According to TASK, C6H11F6N2P (space group P21/c) (remark: doubtful) has a harmonic average of the effective mass of holes over crystal directions of 8.463 mₑ.
At the PBEsol level, TaZrAl4 (space group F-43m) shows a volume per atom of 16.4 Å³/atom.
At the r²SCAN level, ordered Ga0.5Al0.5N (space group C2/m) shows an average Ga-site bond length (6 nearest neighbors) of 2.086 Å.
At the PET-OMAD-S (machine-learned potential) level, BaPd2 (space group P6/mmm) shows a Hill shear modulus of 19.69 GPa, an E_Hill of 53.30 GPa, a Voigt-Reuss-Hill Poisson ratio ν_VRH of 0.353, a longitudinal acoustic velocity (polycrystalline average) of 3.366 km s⁻¹, a vt (polycrystal) of 1.603 km s⁻¹ and a θD from the mean sound velocity of 182.9 K.